DFT results

gallium selenide (GaSe), nanosheet by SCAN -> lowest optical phonon frequency at Γ (imaginary shown as negative) 51.01 cm-1